When Bi₄Sb [#139] is calculated with PET-OMAD-S (machine-learned potential), the elastic stiffness coefficient c44 is 19.80 GPa.

We ran DFT-PBEsol on bcc Na and found that its elastic stiffness coefficient c44 is 6.47 GPa and its VRH Poisson's ratio is 0.338. Experiment gives it a C44 of 4.2 GPa (cubic, single crystal, 298 K, adiabatic) and a Poisson's ratio of 0.34.